First-principles data

According to harmonic transition-state theory on RPBE//rev-vdW-DF2, CH3CH(CH3)OH* dissociation to CH3CH(CH3)O* and H* on the Ir(111) surface at a Cp precoverage of 1.9 nm⁻² (1.61 nm² cell) (remark: the layer has a lower arrangement that the search missed; any barrier to entering the layer is left out; may be too fast, as any rise to the separated fragments isn't counted) has a log10 of the reaction probability per collision from the gas (300 °C, if the layer doesn't block it) of -12.2.
According to harmonic transition-state theory on optB88-vdW//rev-vdW-DF2, the dissociation of adsorbed Si2H6 into adsorbed SiH3SiH2 and H on Si-precovered Mo(321) (5.4 Si atoms per nm²) (1.11 nm² cell) (remark: the same calculation in rev-vdW-DF2 missed its lab check on clean surfaces' barriers) has a log10 of the reaction probability per collision from the gas (300 °C) of 0.0.